First-principles data

Crystal; Symmetry; Case; Method; Remark; Result
tBuOH adsorbed on β-Si3N4(0001) with 6.0 NH2 and 6.0 NH per nm²; -; coverage 0.67 per nm², intact; r2SCAN+rVV10; -; "deformation energy of the surface 0.41 eV; deformation energy of the adsorbate 0.03 eV; interaction energy of the deformed adsorbate and surface -1.07 eV; nonlocal dispersion term of the adsorption energy -0.32 eV"
3C-SiC (F-43m) containing 1.8×10²¹ cm⁻³ of substitutional Bi_Si (3.7% of the Si sublattice); -; periodic array of neutral dopants, at the undoped r2SCAN lattice, no spin-orbit coupling; TASK on r2SCAN geometries; the same calculation in HSE06 missed its lab check; theoretical change in the band gap on doping (between the host-like band edges) -0.030 eV
CsCl-type LiAg; Pm-3m; -; HSE06 hybrid DFT; not checked against measurements; "Fermi surface area summed over both spins 31.9 Å⁻²; mean Fermi velocity 13.0 ×10⁵ m/s; density of states at the Fermi level 0.254 states/(eV atom)"
glassy phosphosilicate network of composition Si32P4O74 with 0.125 P atoms per Si; -; reaction Si-O + HF → Si-F + H-O of one molecule with one Si-O bond, at one 1.6 Å bond picked for a low transition state, with the attacked Si bonded to 4 O, and the leaving O to 2 Si at an angle of 147° to the bond; r2SCAN+rVV10; "this method missed its lab check on reaction energies; the glass is a bond-switching model; the molecule splits at another bond first"; reaction energy (from the free gas and the empty glass, negative if favourable) -0.02 eV
formation of SiH3* and iPr-amd* from SiH3N(C(CH3)(NCH(CH3)2))(CH(CH3)2)* on the NiSi(111) surface terminated by Ni and Si atoms; -; iPr-amd: N,N'-diisopropylacetamidinate; optB88-vdW//rev-vdW-DF2; the same calculation in rev-vdW-DF2 missed its lab check; "activation barrier from the adsorbed reactant 0.79 eV; energy of the transition state relative to the gas-phase reactant -0.70 eV"
adlayer of SiF on Si-terminated IrSi(011) (axes b < a < c); -; 1.57 nm² cell; rev-vdW-DF2; -; "work function (0.6 per nm²) 5.06 eV; mean Bader charge per adsorbate (0.6 per nm²) 0.65 e; work function (2.5 per nm²) 5.26 eV; mean Bader charge per adsorbate (2.5 per nm²) 0.61 e; work function (5.1 per nm²) 5.47 eV; mean Bader charge per adsorbate (5.1 per nm²) 0.57 e"
antimony-doped Si3Ge (P-4m2) containing 3.8×10²⁰ cm⁻³ of substitutional Sb_Ge (3.12% of that sublattice); -; ordered alloy, periodic array of neutral dopants, at the undoped r2SCAN lattice, no spin-orbit coupling; TASK on r2SCAN geometries; "not checked against measurements; the sampled k-points may miss some valleys"; Fermi level above the conduction band edge (undoped host with as many electrons in jellium) 0.350 eV
bare Cu(111); -; "reaction [C4H10N]* + HfCl4 → Cl* + [C4H10N]HfCl3 at a full inhibitor layer of butylamine (bound by BuNH2 → C4H10N* + ½ H2; 6.1 per nm²), 1.48 nm² cell"; r2SCAN+rVV10; "not checked against measurements; from a constrained structure, not a true saddle"; "transition-state energy (relative to the separated reactants) 2.03 eV; activation barrier (from the adsorbed state) 2.33 eV"
gas-phase reaction In(NEtMe)3 + HF → InF(NEtMe)2 + HNEtMe; -; -; PBE0-D3(BJ); not checked against measurements; "reaction enthalpy at 298 K -68.8 kJ/mol; reaction entropy at 298 K and 1 bar 49 J/(mol K)"
bare W(110); -; "tetrakis(dimethylamido)zirconium adsorbed on a full inhibitor layer of butanethiol (bound by BuSH → C4H9* + S* + ½ H2; 2.7 per nm²), 1.48 nm² cell"; optB88-vdW//r2SCAN+rVV10; not checked against measurements; molecular adsorption energy (negative if bound) -0.97 eV
Al3N4Y; Cm; Na(i), an ordered alloy; r2SCAN meta-GGA; -; Bader charge of the Na atom (defect charge +1) 0.81 e
densified amorphous SiO2; -; reaction Si-O + HF → Si-F + H-O of one molecule with one Si-O bond, at one 1.65 Å bond picked for a low transition state, with the attacked Si bonded to 4 O, and the leaving O to 2 Si at an angle of 123° to the bond, at the transition state; r2SCAN+rVV10; the glass is a bond-switching model; "imaginary wavenumber with the rest of the glass held still 320 cm-1; distance from the attacked Si to the leaving O 1.79 Å; distance from the attacked Si to the molecule's F 1.94 Å; distance from the molecule's F to the transferred H 1.03 Å; distance from the leaving O to the transferred H 1.43 Å"